Simulation summary

With DFT (r2SCAN), we obtain for Ni9GaGe2 [P4/mmm] a magnetization of 0.13 T and a spin polarization at E$_F$ of -76 %.
Calculations on SrAu4 [C2/m] with DFT (r2SCAN) yield an average Bader charge of Sr of 1.48 e and an average Bader charge of Au of -0.37 e.
With DFT (r2SCAN), we obtain for the 193Ir Mössbauer parameters of CaIr$_2$Al$_4$ [Pnma, no. 62] a mean isomer shift δ with respect to metallic iridium of 1.37 mm/s.
Calculations on Y$_4$CO$_2$N [I4/mmm, no. 139] with DFT (r2SCAN) yield a formation enthalpy of -2.27 eV/atom.
Calculations on MgZr5P6 [C2/m] with DFT (r2SCAN) yield a V$_{zz}$(Mg) of -0.06 ×10²¹ V/m², an electric field gradient asymmetry η at the magnesium nucleus of 0.09, a Mg quadrupolar coupling constant C$_Q$ (absolute value) of 0.268 MHz and a Mg NQR frequency ν$_{NQR}$ (highest line) of 0.080 MHz.
Calculations on C$_{18}$H$_{14}$O$_2$ [P-1, no. 2] with r2SCAN+rVV10 yield an electron m* at 19° relative to [10−1] of 1.6 m₀, an electron effective mass m* along a direction tilted 18° from the reciprocal axis b* of 4.1 m₀ and an electron mass 17° off the a-axis of 18 m₀.
With DFT (r2SCAN), we obtain for CsRb$_2$K(TeO$_3$)$_2$ [P321, no. 150] an average volume per atom of 23.6 Å³ per atom.
Calculations on Pd$_2$AuBi$_2$ [C2/m, no. 12] with DFT (r2SCAN) yield an average Bader charge of Pd of -0.32 e, an average Bader charge of Au of -0.41 e and an average Bader charge of Bi of 0.52 e.
Calculations on La$_4$PdZn [P4/mcc, no. 124] with DFT (r2SCAN) yield a Zn 3d orbital occupancy per atom of 9.9 and a zinc 3d band centre (filled states only, Fermi level at zero) of -7.24 eV.
Calculations on Ba2HfMoO6 [I4/mmm] with r2SCAN+U yield a VB1–VB2 splitting in the spin channel of the VBM of 0.00 eV.
With DFT (r2SCAN), we obtain for RbSbTeO$_6$ [P312, no. 149] a Te–O nearest-neighbor distance of 1.94 angstrom, a Sb–O nearest-neighbor distance of 2.00 angstrom and a Rb–O nearest-neighbor distance of 2.91 angstrom.
Calculations on Fe$_4$CuAl$_5$ [P4/mmm, no. 123] with DFT (r2SCAN) (remark: metallic, and in good metals electrons carry most of the heat) yield a Pugh ratio (K/G) of 1.34, a v$_l$ of 6.56 km/s, a speed of sound (transverse waves) of 4.01 km/s, a mean acoustic wave velocity of 4.43 km/s, a Debye temperature T$_D$ of 570 K and a minimum lattice thermal conductivity κ$_{min}$ of 1.5 W/mK.
Calculations on BaIrAgGe [P4/nmm, no. 129] with DFT (r2SCAN) yield an electronic density of states N(E$_F$) with SO coupling of 0.41 per eV per atom.
With r2SCAN+U shifted to the HSE06 gap, we obtain for CsNa$_2$MnO$_4$ [I-42m, no. 121] a long-wavelength limit of the optical refractive index n$_∞$ of 1.79, an ion-clamped dielectric constant of 3.21, a refractive index at 589 nm of 1.84, a birefringence in the long-wavelength limit of 0.001, an optical birefringence at 589 nm of 0.000 and an Abbe number V$_d$ of 22.
Calculations on Rb$_2$ZrF$_6$ [Cmcm, no. 63] with DFT (r2SCAN) yield an electron effective mass along [001] of 9.2 m₀.
With DFT (r2SCAN), we obtain for LiTaF$_6$ [Fm-3m, no. 225] a mean Li Bader volume of 3.0 Å³, a mean Ta Bader volume of 8.6 Å³ and a mean F Bader volume of 16.1 Å³.